Calculations on Ba1 I2 Na4 S2 [P4/mmm] with GGA-PBEsol yield a C13 of 12.73 GPa, a C33 of 25.82 GPa, a C44 of 5.39 GPa and a Poisson's ratio (Hill) of 0.334.
Calculations on Ge1 Nb1 O8 Sc1 Si1 [I-4m2] with DFT-LDA yield a C13 of 152.1 GPa, a C33 of 471.6 GPa, a C44 of 96.13 GPa, a highest phonon frequency at q = 0 for the cell used in the calculation of 1019 cm-1, a Poisson's ratio (Hill) of 0.316 and a longitudinal sound speed in the polycrystalline material of 8.610 km s⁻¹.
Calculations on MgCdZn2O4 [P3m1] with DFT-LDA yield a C13 of 104.5 GPa, a C33 of 215.8 GPa and a C44 of 21.85 GPa.
With DFT-LDA, we obtain for Al2 Ni1 Ta1 [I-4m2] a C13 of 131.8 GPa, a C33 of 230.2 GPa and a C44 of 57.55 GPa.
Calculations on Hf1 Mo1 N2 [P-6m2] with GGA-PBEsol yield a C13 of 174.2 GPa, a C33 of 669.5 GPa, a C44 of 194.4 GPa, a Poisson's ratio (Hill) of 0.241, a longitudinal sound speed in the polycrystalline material of 7.009 km s⁻¹ and a polycrystalline transverse sound velocity of 4.092 km s⁻¹.
With GGA-PBEsol, we obtain for ordered LiCl0.75Br0.25 [R-3m] a C13 of 17.47 GPa, a C33 of 62.41 GPa, a C44 of 24.62 GPa, a Poisson's ratio (Hill) of 0.207, a longitudinal sound speed in the polycrystalline material of 5.027 km s⁻¹ and a polycrystalline transverse sound velocity of 3.057 km s⁻¹.
Calculations on Al3 As2 P1 [P3m1] with GGA-PBE yield a C13 of 36.13 GPa, a C33 of 144.3 GPa, a C44 of 37.02 GPa, a Poisson's ratio (Hill) of 0.257, an empirical-model Hv of 6.331 GPa and a longitudinal sound speed in the polycrystalline material of 6.329 km s⁻¹.
Calculations on SnSi3C4 [R3m] with GGA-PBE yield a C13 of 56.67 GPa, a C33 of 455.1 GPa, a C44 of 121.2 GPa, a Poisson's ratio (Hill) of 0.189, an empirical-model Hv of 21.55 GPa and a longitudinal sound speed in the polycrystalline material of 9.217 km s⁻¹.
With DFT-LDA, we obtain for Cd1 Pt2 Sn1 [P-6m2] a C13 of 118.2 GPa, a C33 of 280.1 GPa, a C44 of 67.48 GPa and a Poisson's ratio (Hill) of 0.421.
Calculations on Bi3 Se1 Te2 [P3m1] with PBE+D3 yield a C13 of 23.74 GPa, a C33 of 40.57 GPa, a C44 of 27.93 GPa and a Poisson's ratio (Hill) of 0.243.
With PBE+D3(BJ), we obtain for Al2PAs [R3m] a C13 of 40.34 GPa, a C33 of 158.7 GPa, a C44 of 39.49 GPa, a Poisson's ratio (Hill) of 0.263, an empirical-model Hv of 6.782 GPa and a longitudinal sound speed in the polycrystalline material of 6.730 km s⁻¹.
Calculations on C2 Si1 Ti1 [P63mc] with GGA-PBEsol yield a C13 of 130.2 GPa, a C33 of 243.4 GPa and a C44 of 54.56 GPa.
Calculations on MoNi [P4/mmm] with GGA-PBEsol yield a C13 of 217.8 GPa, a C33 of 331.0 GPa and a C44 of 157.7 GPa.
With GGA-PBEsol, we obtain for ordered In0.8Al0.2P [R3m] a C13 of 39.59 GPa, a C33 of 132.6 GPa, a C44 of 30.04 GPa, a Poisson's ratio (Hill) of 0.289, an empirical-model Hv of 5.182 GPa and a longitudinal sound speed in the polycrystalline material of 5.147 km s⁻¹.
Calculations on C2 Si1 W1 [R3m] with GGA-PBEsol yield a C13 of 125.7 GPa, a C33 of 462.0 GPa, a C44 of 80.24 GPa, a Poisson's ratio (Hill) of 0.289, a longitudinal sound speed in the polycrystalline material of 6.742 km s⁻¹ and a polycrystalline transverse sound velocity of 3.673 km s⁻¹.
With vdW-DF, we obtain for ordered In0.5Ga0.5S [R3m] a C13 of 7.99 GPa, a C33 of 23.16 GPa, a C44 of 5.52 GPa and a Poisson's ratio (Hill) of 0.262.
With PBEsol+D3, we obtain for Zn3SeTe2 [P3m1] a C13 of 35.12 GPa, a C33 of 94.53 GPa, a C44 of 18.19 GPa, a Poisson's ratio (Hill) of 0.329, a longitudinal sound speed in the polycrystalline material of 3.851 km s⁻¹ and a polycrystalline transverse sound velocity of 1.944 km s⁻¹.
With GGA-PBEsol, we obtain for ordered InGa0.5Al0.5O3 [R-3] a C13 of 70.02 GPa, a C33 of 211.2 GPa, a C44 of 73.17 GPa, a Poisson's ratio (Hill) of 0.268, a longitudinal sound speed in the polycrystalline material of 6.415 km s⁻¹ and a polycrystalline transverse sound velocity of 3.609 km s⁻¹.
Calculations on Co2 Fe3 Ni1 [P4/mmm] with GGA-PBE yield a C13 of 167.7 GPa, a C33 of 205.1 GPa, a C44 of 113.4 GPa and a maximum local spin moment of 2.784 μ_B.
Calculations on Pt1 Y1 Zn1 [I4mm] with GGA-PBEsol yield a C13 of 104.4 GPa, a C33 of 143.9 GPa, a C44 of 29.75 GPa, a Poisson's ratio (Hill) of 0.380, a longitudinal sound speed in the polycrystalline material of 3.831 km s⁻¹ and a polycrystalline transverse sound velocity of 1.687 km s⁻¹.
Calculations on Cu1 Ru3 [P-6m2] with GGA-PBE yield a C13 of 135.4 GPa, a C33 of 419.7 GPa, a C44 of 85.30 GPa, a Poisson's ratio (Hill) of 0.285, a longitudinal sound speed in the polycrystalline material of 6.063 km s⁻¹ and a polycrystalline transverse sound velocity of 3.323 km s⁻¹.
With GGA-PBEsol, we obtain for As1 La1 Mn1 [P4/nmm] a C13 of 63.24 GPa, a C33 of 46.33 GPa, a C44 of 33.34 GPa and a maximum local spin moment of 1.283 μ_B.
Calculations on Al1 As1 Ga2 P2 [P3m1] with DFT-LDA yield a C13 of 41.86 GPa, a C33 of 171.0 GPa, a C44 of 43.30 GPa, a Poisson's ratio (Hill) of 0.254 and an empirical-model Hv of 7.475 GPa.
With GGA-PBEsol, we obtain for Br2 Cd1 P2 Y2 [R3m] a C13 of 23.28 GPa, a C33 of 51.18 GPa, a C44 of 7.76 GPa and a Poisson's ratio (Hill) of 0.390.